Calculated properties

Crystal & Space group & System & Method & Result \\
\hline
orthorhombic SnPbTi$_2$O$_6$ & Amm2, No. 38 & - & PBEsol & ΔH$_f$ -2.39 eV/atom \\
rhombohedral NaHoO$_2$ & R$\bar{3}$m, No. 166 & - & PBEsol & largest atomic spin magnetic moment 3.833 Bohr magnetons \\
monoclinic BaMg$_2$Si$_2$O$_7$ & C2/c, No. 15 & +1.5% biaxial strain in the (001) plane & PBEsol & lowest optical phonon frequency at Γ (imaginary shown as negative) 54.23 cm-1 \\
orthorhombic Y$_2$NiGe$_6$ & Amm2, No. 38 & - & SevenNet-l3i5 (machine-learned potential) & average volume per atom 19.5 Å3/atom \\